Crystal & Symmetry & Case & Functional & Remark & Result \\
\hline
SrZr$_3$C$_2$N$_2$ & R$\bar{3}$m, #166 & (01$\bar{1}$8) facet & r2SCAN meta-GGA & on (01−18), with the saddle 0.53 eV below the gas & energy barrier for dissociating gaseous NH$_3$ on the surface (r²SCAN) 0.00 eV \\
Ta2FeOsAl2 & Cmcm & - & r2SCAN meta-GGA & - & heat of formation -0.39 eV atom⁻¹ \\
Ti3Al7 & C2/m & (510) surface & r2SCAN meta-GGA & - & specific surface energy 1.51 J m-2 \\
Ti$_4$CuAu$_3$ & Pmma, #51 & (100) facet & r2SCAN meta-GGA & - & electron work function 4.36 eV \\
Zr27C26 & Fm-3m & - & r2SCAN meta-GGA & - & density 6.52 g cm⁻³; signed distance to the hull of all other phases (positive above) -1 meV atom⁻¹; cohesive energy per atom 7.63 eV atom⁻¹; total density of states (TDOS) at E$_F$ 0.16 per eV per atom \\
Au4Ga3Sn3 & P3m1 & - & r2SCAN meta-GGA & - & magnetic moment per atom 0.00 Bohr magnetons per atom \\
Ca$_2$ZrO$_4$ & Pbam, #55 & - & r2SCAN meta-GGA & - & density 4.23 g cm⁻³; signed distance to the hull of all other phases (positive above) -7 meV atom⁻¹; cohesive energy per atom 6.52 eV atom⁻¹ \\
Ba$_4$SrAs$_4$ & Cmce, #64 & (001) facet & r2SCAN meta-GGA & on (001), N next to Ba and Sr, H to As, Ba and Sr & activation barrier E$_a$ for NH$_3$(ads) dissociation calculated with the r2SCAN functional 0.66 eV; E$_{TS}$(NH$_3$ dissociation, r²SCAN) -0.01 eV \\
Pt$_5$Cu$_3$P$_2$ & I4/mmm, #139 & - & r2SCAN meta-GGA & - & density 14.07 g cm⁻³; signed distance to the hull of all other phases (positive above) 134 meV atom⁻¹; cohesive energy per atom 4.92 eV atom⁻¹; total density of states (TDOS) at E$_F$ 0.58 per eV per atom \\
X1-holmium oxyorthosilicate & - & - & r2SCAN meta-GGA & - & heat of formation -3.69 eV atom⁻¹ \\
Pt3Al & P4/mbm & (101) surface & RPBE & - & RPBE-calculated hydrogen adsorption energy ΔE_H* -0.38 eV; *OH adsorption energy ΔE from RPBE 0.00 eV; RPBE ΔΔE_ads (H − OH) -0.38 eV \\
FeBe2 & Fd-3m & (111) surface & r2SCAN meta-GGA & on the Fe side of (111), next to Be and Fe & E$_{ads}$(dissociated N$_2$, adjacent fragments, r2SCAN) -1.14 eV \\
tungsten sulfide selenide & P$\bar{3}$m1, #164 & - & r2SCAN+rVV10 & - & shear modulus G 34 GPa; tensile modulus 85 GPa \\
Th$_{10}$Bi$_7$ & P$\bar{3}$1m, #162 & - & r2SCAN+rVV10 & - & magnetic moment per atom 0.00 Bohr magnetons per atom \\
NaCuZnSiS4 & I-4 & - & HSE06 hybrid DFT & - & theoretical minimum vertical gap between the valence and conduction bands 3.28 eV \\
BeGa$_2$Si$_2$O$_8$ & I4$_1$/acd, #142 & - & a fit to the RPA's screening (on r2SCAN's bands) & - & range-separation parameter 1.50 Å⁻¹ \\